a free-standing (110) film of 8 cation layers cut from tetragonal (P42/nmc) HfO2, indexed on a 3.6 × 3.6 × 5.2 Å cell, in-plane lattice relaxed, with areas as cut, bare by r2SCAN+rVV10 (remark: not checked against measurements) -> ⟨q$_{Bader}$⟩ of cations in cation layer 1 (numbered from the higher-E$_{vac}$ side) 2.59 e, ⟨q$_{Bader}$⟩ of cations in cation layer 2 (numbered from the higher-E$_{vac}$ side) 2.66 e, ⟨q$_{Bader}$⟩ of cations in cation layer 3 (numbered from the higher-E$_{vac}$ side) 2.67 e, ⟨q$_{Bader}$⟩ of cations in cation layer 4 (numbered from the higher-E$_{vac}$ side) 2.67 e, ⟨q$_{Bader}$⟩ of cations in cation layer 5 (numbered from the higher-E$_{vac}$ side) 2.67 e, ⟨q$_{Bader}$⟩ of cations in cation layer 6 (numbered from the higher-E$_{vac}$ side) 2.67 e